DFT results

SCAN predicts that Hf2TiSi2 (space group P4/mbm) has an electronic density of states near the Fermi level (within about 0.4 eV) of 0.753 states/eV per atom.
HSE06 hybrid DFT gives the (100) surface plane of V8Ni (space group I4/mmm) (film thickness 17.4 Å) (remark: doubtful: it includes the strain energy of another functional's geometry) a surface energy per unit area of 3.29 J/m².
MACE-MPA-0 (machine-learned potential) gives La at the Lu position (LaLu) in pyrochlore Lu2Sn2O7 (site fraction 1/8) a ΔE_sub of 0.21 eV.
MGGAC gives Ti at the Nb position (TiNb) (8-fold site) in NaNb3O8 (space group Ibam) (site fraction 1/6) (remark: doubtful: the moment doesn't fit the electron count, so bands are partly filled on this k-mesh) a net μ_spin per cell of 0.873 μB and a largest single-site spin moment (m_max) of 0.081 μB.
SCAN+rVV10 predicts that In3GaV4O16 (space group C2) has a calculated bandgap energy of 2.07 eV.
DFT (PBEsol) gives the (100) surface of CaIrSn3 (space group I4mm) (4.7 Å film) an E_vac − EF of 4.00 eV.
HSE06 hybrid DFT predicts that the (001) surface plane of K4InBr5 (space group I4/m) (film thickness 9.8 Å) has an average nearest-neighbor distance of 3.292 angstrom, a height difference between the highest and lowest nuclei in the film of 6.729 angstrom and a separation of the closest pair of atoms of 3.248 angstrom.
HSE06 hybrid DFT predicts that a neutral Hf-on-Zr antisite defect (HfZr) in Hf2ZrSiC4 (space group P3m1) (32-atom simulation cell, with respect to the elemental phases) has a formation enthalpy of -0.10 eV.
DFT-LDA predicts that Cl at the I position (ClI) in ordered Mg0.5Hg0.5I (space group P6_3/mmc) (doped with 25% chlorine) (remark: doubtful: it relaxed to a cell whose proportions differ from the given one's by over 8%) has a calculated largest energy gap near the Fermi level of 2.033 eV and a calculated occupied-unoccupied gap of 2.033 eV.
PET-OMat-S (machine-learned potential) gives the (010) surface of Ti2VSi2Ge (space group Cmmm) (8.6 Å film) a surface energy per unit area of 0.96 J/m².
MACE-MPA-0 (machine-learned potential) gives the neutral C self-interstitial (C_i) in HfZrCS (space group P-6m2) (32-atom simulation cell, with respect to the elemental phases) a formation enthalpy of 2.37 eV.
BLYP predicts that ordered Ni2Ge0.5Si0.5 (space group Pmn2_1) has an electronic density of states near the Fermi level (within about 0.4 eV) of 0.430 states/eV per atom.